First-principles data

Task: estimate the r2SCAN meta-GGA result for Li3SrMnN3 in R-3.
Answer: incompressibility 87 GPa

Q: What does r2SCAN meta-GGA give for ScNiB4 in Cmmm?
A: The incompressibility is 220 GPa.

Task: estimate the r2SCAN meta-GGA result for Sr2Ti2As2OF2 in I4/mmm.
Answer: incompressibility 81 GPa

Task: estimate the r2SCAN+rVV10 result for CuCd2InSe4 in I-42m.
Answer: incompressibility 59 GPa

Task: estimate the r2SCAN meta-GGA result for Be2(BO3)F in Pbca.
Answer: incompressibility 68 GPa

Q: What does r2SCAN meta-GGA give for double perovskite La2MgTiO6?
A: The incompressibility is 158 GPa.

Q: What does r2SCAN meta-GGA give for Ta2O5 in C2/m?
A: The incompressibility is 141 GPa.

Q: What does r2SCAN meta-GGA give for Ba3VO5 in P4/mmm?
A: The incompressibility is 97 GPa.

Q: What does r2SCAN meta-GGA give for Gd3AuO6 in P-1?
A: The incompressibility is 146 GPa.

Task: estimate the r2SCAN+rVV10 result for CsMgH3 in Pmmn.
Answer: incompressibility 23 GPa

Q: What does r2SCAN meta-GGA give for K7La5H2O10 in R-3m?
A: The incompressibility is 58 GPa.

Task: estimate the DFT (PBEsol) result for LaC6 in P6_3/mmc.
Answer: incompressibility 195 GPa